Simulation summary

Hg2Nb2O7 in Fd-3m by DFT (r2SCAN) → E(VB) − E(VB−1) 0.00 eV
α-TiAu by DFT (r2SCAN) → Bader partial charge averaged over Ti sites 1.03 e, Bader partial charge averaged over Au sites -1.03 e
MOF-76 (C9H3DyO6) by r²SCAN+rVV10 → ΔH_f -0.98 eV atom⁻¹
SrPtCuIn5 in Imm2 by DFT (r2SCAN) → shortest Cu–In distance 2.59 Å, shortest Pt–In distance 2.66 Å, shortest Sr–Pt distance 3.48 Å
germanium monosulfide in Pmma by r²SCAN+rVV10 → theoretical energy gap 0.00 eV; vs lab value: GeS (phase not stated): band gap = 1.65 eV (direct)
ErFe2B2 in I4/mmm by DFT (r2SCAN) → imaginary dielectric function ε_2 (interband only) at 3 eV 14, imaginary dielectric function ε_2 (interband only) at 5 eV 7.6
Zn2InGa8 in Cm by DFT (r2SCAN) → absolute value of the nuclear quadrupole coupling constant of indium 169 MHz, highest pure quadrupole resonance frequency of indium 27.8 MHz
Y4AuAsTe2 in P2/m by r²SCAN+rVV10 → electric field gradient V_zz at As 1.34 ×10²¹ V/m², quadrupole asymmetry parameter for arsenic 0.04, absolute value of the nuclear quadrupole coupling constant of arsenic 10.1 MHz, highest pure quadrupole resonance frequency of arsenic 5.04 MHz